Simulation summary

harmonic transition-state theory on rev-vdW-DF2 run on H2* → 2H* step on Ru(10-15) precovered with N,N'-dimethylacetamidinate (Me-amd) at 2.4 per nm², 1.69 nm² cell, Me-amd: N,N'-dimethylacetamidinate (remark: this method missed its lab check on clean surfaces' barriers) finished: log10 of the site-normalized backward rate constant in s⁻¹ at unit coverages, 300 °C = 4.9
harmonic transition-state theory on rev-vdW-DF2 run on the reaction Rh(C2H4)2(Cp)* + O* → Rh(cyclo[CCHCHCHCH])(C2H4)2* + OH* on Rh(111) (remark: this method missed its lab check on barriers; an adsorbate's ring lies on the surface, and has nearly left its metal) finished: log10 of the site-normalized backward rate constant in s⁻¹ at unit coverages, 300 °C = -8.8